## clean strained Si(001)-(2×1), ε$_∥$ = +1.5%, reaction SiH2Cl2(g) → SiH2Cl* + Cl* (dissociative adsorption; the two halves go to the two atoms of one dimer) at whichever two nearby dimer atoms give the lowest path (bare Si and bare Si), 2.44 nm² cell
transition-state theory on rev-vdW-DF2//r²SCAN+rVV10 results
remark: r2SCAN+rVV10 missed its lab check on barriers; a barrierless path may exist
log10 r (r in s⁻¹ per free site), from the gas phase at 1 Torr and 400 °C: 2.6
log10 r (r in s⁻¹ per free site), from the gas phase at 1 Torr and 600 °C: 2.3
log10 r (r in s⁻¹ per free site), from the gas phase at 1 Torr and 800 °C: 2.2
log10 r (r in s⁻¹ per free site), from the gas phase at 1 Torr and 1000 °C: 2.2
log10 k (s⁻¹) for barrier crossing from the adsorbed state, 400 °C: 10.8
log10 k (s⁻¹) for barrier crossing from the adsorbed state, 600 °C: 11.1

## silylated alpha-cristobalite SiO$_2$ (101) surface, 2.4 O-SiMe3 and 2.4 OH per square nanometer, etch step (*O)Si(CH3)3 + FNO(g) → (*O)SiF(CH3)2 + CH3(NO)(g) (FNO replacing CH3), 1.63 nm² cell
transition-state theory on ωB97M-V//r²SCAN+rVV10 with a CCSD(T) cluster correction results
remark: r2SCAN+rVV10 missed its lab check on barriers; a lower path may exist
log10 r (r in s⁻¹ per free site) from the gas phase at 1 Torr, 25 °C: -22.9
log10 r (r in s⁻¹ per free site) from the gas phase at 1 Torr, 250 °C: -12.9
log10 r (r in s⁻¹ per free site) from the gas phase at 1 Torr, 600 °C: -7.4
log10 k (k in s⁻¹) at 25 °C, starting from the adsorbed state: -14.5

## bare InP(110), etch step NF3(g) → F (on 1 In) + NF2 (on 1 P) (NF3 breaking its N-F bond), 1.47 nm² cell
transition-state theory on rev-vdW-DF2//r²SCAN+rVV10 results
remark: not checked against measurements
log10 r (r in s⁻¹ per free site) from the gas phase at 1 Torr, 25 °C: 3.5
log10 r (r in s⁻¹ per free site) from the gas phase at 1 Torr, 250 °C: 3.0
log10 r (r in s⁻¹ per free site) from the gas phase at 1 Torr, 600 °C: 3.0

## β-Si$_3$N$_4$(0001) terminated with 6.0 NH$_2$/nm² and 6.0 NH/nm², etch step (*N)2(*NH)SiF + H2O(g) → (*N)2SiF(OH)···*NH2 (H2O adding across the Si-N back bond (to *NH)), 1.50 nm² cell
transition-state theory on r²SCAN+rVV10 results
remark: this method missed its lab check on barriers
log10 r (r in s⁻¹ per free site) from the gas phase at 1 Torr, 25 °C: -18.4
log10 r (r in s⁻¹ per free site) from the gas phase at 1 Torr, 250 °C: -9.9
log10 r (r in s⁻¹ per free site) from the gas phase at 1 Torr, 600 °C: -5.2
log10 k (k in s⁻¹) at 25 °C, starting from the adsorbed state: -15.2
log10 k (k in s⁻¹) at 250 °C, starting from the adsorbed state: -4.0
log10 k (k in s⁻¹) at 600 °C, starting from the adsorbed state: 1.9